- W$_{2}$CrS$_{6}$O$_{3}$ (Cmmm, no. 65): PBEsol density 3.963 g/cm³, mean distance to the nearest neighbour 2.013 Å, lattice constant a 8.557 Å, lattice constant b 17.36 Å, lattice constant c 3.723 Å, mean distance from the Cr site to its 2 nearest neighbours 1.862 Å